formula  system  theory  remark  result
amorphous In-Ga-Zn-O (In:Ga:Zn = 2:1:1)  O atom (bonded to 1 In, 1 Ga and 1 Zn; 3.16 Å from the defect) at interstitial H (charge -1; as H on metal; nearest metals In at 1.9 Å, In at 1.9 Å, In at 2.9 Å, Zn at 3.3 Å and Ga at 3.4 Å)  LAK on r2SCAN geometries  such values missed their lab check; a learned potential made the glass; usually not the lowest form at this charge  NQCC C_Q for ¹⁷O 4.32 MHz
reduced-density amorphous InGaZnO₄ (ρ = 4.75 g cm⁻³)  O atom (bonded to 1 In and 2 Zn; 2.76 Å from the defect) at an O vacancy holding one H (charge +1; as H on metal; the missing O was bonded to 1 Ga and 3 Zn; nearest metals Ga at 1.7 Å, Zn at 2.0 Å, Zn at 2.3 Å, Zn at 2.6 Å and Ga at 3.8 Å)  HSE06 on r2SCAN geometries  such values missed their lab check; a learned potential made the glass  NQCC C_Q for ¹⁷O 5.92 MHz
amorphous In-Ga-Zn-O (In:Ga:Zn = 4:2:3)  O atom (bonded to 2 In and 2 Zn; to 2 In and 1 Zn without the defect; 3.08 Å from the defect) at interstitial H (charge -1; as H on metal; nearest metals In at 2.0 Å, In at 2.0 Å, In at 2.3 Å, Zn at 3.0 Å and Zn at 3.0 Å)  LAK on r2SCAN geometries  such values missed their lab check; a learned potential made the glass; usually not the lowest form at this charge; includes a lasting rearrangement of the glass  NQCC C_Q for ¹⁷O 2.68 MHz
amorphous oxide of In and Zn in the atomic ratio 1:3  O atom (bonded to 1 In and 2 Zn; to 2 In and 2 Zn without the defect; 2.72 Å from the defect) at interstitial H (charge -1; as a hydroxyl; nearest metals Zn at 2.4 Å, Zn at 2.4 Å, In at 2.5 Å, In at 2.6 Å and Zn at 3.4 Å)  LAK on r2SCAN geometries  such values missed their lab check; a learned potential made the glass; it may ionize in a larger cell; metals trap two of the electrons, and in HSE06 such forms are almost never as stable as charge +1  NQCC C_Q for ¹⁷O -2.23 MHz
amorphous oxide of In and Zn in the atomic ratio 1:5  O atom (bonded to 1 In and 2 Zn; to 1 In and 3 Zn without the defect; 3.56 Å from the defect) at an O vacancy holding two H (charge 0; as two H on metals; the missing O was bonded to 3 In; nearest metals In at 2.0 Å, In at 2.3 Å, In at 2.8 Å, Zn at 3.5 Å and Zn at 3.6 Å)  HSE06 on r2SCAN geometries  such values missed their lab check; a learned potential made the glass  NQCC C_Q for ¹⁷O 4.19 MHz
non-crystalline In₂O₃  O atom (bonded to 3 In at 2.08 to 2.12 Å), quenched structure 3, no defects  LAK on r2SCAN geometries  such values missed their lab check; a learned potential made the glass  NQCC C_Q for ¹⁷O 4.49 MHz
amorphous In-Ga-Zn-O (In:Ga:Zn = 5:1:3)  O atom (neighbours Zn at 1.91 Å (which has 4 O), In at 2.07 Å (5 O), In at 2.18 Å (6 O); 2.35 Å from the defect) at an O vacancy holding one H (charge +1; as H on metal; the missing O was bonded to 2 In, 1 Ga and 1 Zn; nearest metals In at 2.0 Å, In at 2.2 Å, Zn at 2.5 Å, Ga at 2.8 Å and Zn at 3.6 Å)  LAK on r2SCAN geometries  such values missed their lab check; a learned potential made the glass; the structure isn't a minimum in HSE06  NQCC C_Q for ¹⁷O 2.98 MHz; η_Q 0.89
amorphous oxide of Ga and Zn in the atomic ratio 2:1  O atom (bonded to 2 Ga and 1 Zn; to 2 Ga and 2 Zn without the defect; 2.90 Å from the defect) at interstitial H (charge +1; as a hydroxyl; nearest metals Ga at 2.2 Å, Ga at 2.3 Å, Ga at 2.6 Å, Ga at 2.8 Å and Ga at 3.4 Å)  r2SCAN meta-GGA  such values missed their lab check; a learned potential made the glass  NQCC C_Q for ¹⁷O 5.54 MHz; η_Q 0.45
amorphous In-Ga-Zn oxide (In:Ga:Zn = 4:1:1)  O atom (bonded to 2 In and 2 Zn; 3.96 Å from the defect) at interstitial H (charge +1; as a hydroxyl; nearest metals Zn at 2.5 Å, In at 2.6 Å, Ga at 2.6 Å, In at 2.7 Å and In at 3.0 Å)  LAK on r2SCAN geometries  such values missed their lab check; a learned potential made the glass  NQCC C_Q for ¹⁷O -2.20 MHz
amorphous In-Ga-Zn-O (In:Ga:Zn = 5:1:6)  O atom (bonded to 2 In and 2 Zn at 1.98 to 2.38 Å), quenched structure 1, no defects  r2SCAN with semicore states  such values missed their lab check; a learned potential made the glass; the sign means little, as η is near 1  NQCC C_Q for ¹⁷O 4.41 MHz
amorphous oxide of Ga and Zn in the atomic ratio 1:2  O atom (bonded to 1 Ga and 2 Zn; 3.10 Å from the defect) at an O vacancy holding one H (charge +1; as H on metal; the missing O was bonded to 2 Ga and 1 Zn; nearest metals Ga at 1.8 Å, Zn at 1.9 Å, Zn at 2.5 Å, Ga at 3.2 Å and Zn at 3.6 Å)  LAK on r2SCAN geometries  such values missed their lab check; a learned potential made the glass; includes a lasting rearrangement of the glass  NQCC C_Q for ¹⁷O 5.30 MHz
amorphous In-Ga-Zn-O (In:Ga:Zn = 2:1:2)  O atom (neighbours Ga at 1.95 Å (which has 4 O), Zn at 2.09 Å (4 O), In at 2.13 Å (5 O), In at 2.28 Å (6 O); 2.47 Å from the defect) at an O vacancy (charge +2; the missing O was bonded to 3 In; nearest metals In at 2.2 Å, In at 2.9 Å, In at 3.0 Å, Zn at 3.1 Å and Ga at 3.6 Å)  LAK on r2SCAN geometries  such values missed their lab check; a learned potential made the glass  NQCC C_Q for ¹⁷O 2.29 MHz; η_Q 0.87